DFT results

As measured, Xe (solid, Fm-3m) at ambient pressure has a band gap of 9.3 eV (55 K). When Xe (Im-3m) (at 1.5 GPa) is calculated with r2SCAN+D3(BJ), the calculated E<sub>g</sub>^dir is 7.072 eV. We ran DFT-PBEsol on rhombohedral YCo<sub>3</sub> (R-3m) (+2.4% uniaxial strain along [0001]) and found that its mean strain normal to the load axis is -0.762 %. We ran DFT-PBEsol on hexagonal MnFe<sub>6</sub>Ge<sub>6</sub> (P6/mmm) (+2% uniaxial strain along [11-20], other dimensions held) and found that its density of states N(E) averaged over approximately E<sub>F</sub> ± 0.4 eV is 0.911 states/eV per atom, its DOS spin polarization near E<sub>F</sub> is -49.60 %, its maximum site-projected spin moment is 3.608 Bohr magnetons, its strain energy E<sub>s</sub> is 4.355 meV/atom and its σ (uniaxial, tension positive) is 5.239 GPa. As measured, unstrained CsH (NaCl structure, Fm-3m) has a bulk modulus of 8 GPa. We ran PET-OMat-S (machine-learned potential) on cubic CsH (Fm-3m) (on the lattice of RbH) and found that its bulk modulus B<sub>0</sub> is 18 GPa. When monoclinic Ta<sub>2</sub>Ni<sub>2</sub>Zn<sub>3</sub> (C2/m) is calculated with vdW-DF-cx, the density of states N(E) averaged over approximately E<sub>F</sub> ± 0.2 eV is 0.585 states/eV per atom. We ran DFT-PBEsol on rhombohedral In<sub>6</sub>WO<sub>12</sub> (R-3) (+2.4% uniaxial strain along [0001]) and found that its m<sub>e</sub>* is 0.23 m_e. We ran HSE06@PBE on GeC (P3m1) (at 5 GPa) and found that its calculated E<sub>g</sub>^dir is 4.309 eV. We ran r2SCAN+SOC on rhombohedral AgCu<sub>2</sub>Bi<sub>4</sub> (R-3m) (at 3 GPa) and found that its density of states N(E) averaged over approximately E<sub>F</sub> ± 0.2 eV is 0.426 states/eV per atom. We ran hybrid DFT (HSE06) on rhombohedral Ba<sub>2</sub>AuO<sub>2</sub>F (R-3m) and found that its calculated E<sub>g</sub>^dir is 3.614 eV. We ran r2SCAN+SOC on tetragonal TaPd<sub>6</sub>Zn (P4/mmm) (at 3 GPa) and found that its density of states N(E) averaged over approximately E<sub>F</sub> ± 0.2 eV is 0.359 states/eV per atom. When trigonal VZr<sub>3</sub>Se<sub>5</sub>Te<sub>3</sub> (P3m1) (on the lattice of VPt3Se5Te3) is calculated with r2SCAN+rVV10, the total magnetic moment per atom is 0.12 μ_B/atom. When C5H4O3 (P21/c) is calculated with DD-PBE0, the calculated E<sub>g</sub>^dir is 6.574 eV. We ran hybrid DFT (HSE06) on cubic ZnNi<sub>3</sub>S<sub>4</sub> (P-43m) and found that its density of states N(E) averaged over approximately E<sub>F</sub> ± 0.2 eV is 0.372 states/eV per atom. When orthorhombic La<sub>4</sub>RhAg<sub>3</sub> (Pmm2) is calculated with HSEsol, the cell volume per atom is 26.8 Å³ per atom. When SbB3N2P2 (P3m1) is calculated with MACE-MPA-0 (machine-learned potential) (remark: doubtful: it relaxed to a cell whose proportions differ from the given one's by over 8%), the formation enthalpy is -0.03 eV per atom. We ran optPBE-vdW on orthorhombic Ba<sub>2</sub>SrY<sub>3</sub>Ag<sub>3</sub>Sn<sub>3</sub> (Imm2) and found that its density of states N(E) averaged over approximately E<sub>F</sub> ± 0.4 eV is 0.603 states/eV per atom. When monoclinic Ir<sub>3</sub>Sn<sub>4</sub> (C2/m) (-3.6% uniaxial strain along [100], other dimensions held) is calculated with PET-OMAD-S (machine-learned potential), the strain energy E<sub>s</sub> is 18.08 meV/atom and the σ (uniaxial, tension positive) is -8.414 GPa. We ran DFT-PBEsol on tetragonal Ti<sub>4</sub>WCu<sub>3</sub> (P4/mmm) and found that its cell volume per atom is 14.5 Å³ per atom. We ran evGW0@r2SCAN on tetragonal Ag<sub>2</sub>MnCl<sub>4</sub> (I-4) and found that its calculated band gap is 4.38 eV. When tetragonal CuAl<sub>3</sub>P<sub>2</sub>S<sub>2</sub> (P-4m2) (on the lattice of CuAl3P2Se2) is calculated with DFT-PBEsol, the Voigt–Reuss–Hill shear modulus is 38.96 GPa, the E<sub>VRH</sub> is 96.15 GPa, the elastic constant C<sub>11</sub> is 124.8 GPa, the elastic constant C<sub>12</sub> is 17.67 GPa and the elastic constant C<sub>13</sub> is 40.85 GPa. When tetragonal Pt<sub>8</sub>Zr (I4/mmm) (on the lattice of Pt8Al) is calculated with v2-sregTM, the density of states N(E) averaged over approximately E<sub>F</sub> ± 0.2 eV is 0.865 states/eV per atom. When C5H8NO3PSe (P21/c) is calculated with DFT (LDA) (remark: doubtful: it includes the strain energy of another functional's geometry), the formation enthalpy is -0.64 eV per atom. Experimentally, MoB2 (P6/mmm) has a formation enthalpy of -96.2 kJ/mol (hexagonal, 298 K). When AlB2-type MoB<sub>2</sub> is calculated with DFT (r2SCAN), the formation enthalpy is -0.27 eV per atom. We ran DFT (LDA) on tetragonal PtCu<sub>5</sub> (P4/mmm) and found that its calculated band gap is 0.00 eV.